First-principles data

According to r2SCAN+rVV10, hexagonal BrClHSc in P6₃mc has an average QTAIM atomic volume of Sc of 9.6 Å³, an average QTAIM atomic volume of H of 6.3 Å³, an average QTAIM atomic volume of Br of 29.5 Å³ and an average QTAIM atomic volume of Cl of 26.5 Å³.

At the r2SCAN meta-GGA level, monoclinic P₂PtS₃Y₆ in C2/m shows an Y 4d partial density of states at the Fermi level per eV per Y atom of 0.73, a Pt 5d partial density of states at the Fermi level per eV per Pt atom of 0.11, a P 3p partial density of states at the Fermi level per eV per P atom of 0.077 and a S 3p partial density of states at the Fermi level per eV per S atom of 0.069.

At the r2SCAN+rVV10 level, orthorhombic Bi₅Ca₂In in Cmmm shows a DOS-weighted average of E − E_F over occupied Bi 6p states of -2.72 eV.

According to r2SCAN meta-GGA, monoclinic Cu₄Pd₃Ti₂ in C2/m has a Ti 3d orbital occupancy per atom of 2.8, a DOS-weighted average of E − E_F over occupied Ti 3d states of -2.52 eV, a Pd 4d orbital occupancy per atom of 9.3, a DOS-weighted average of E − E_F over occupied Pd 4d states of -3.77 eV, a Cu 3d orbital occupancy per atom of 9.7 and a DOS-weighted average of E − E_F over occupied Cu 3d states of -3.16 eV.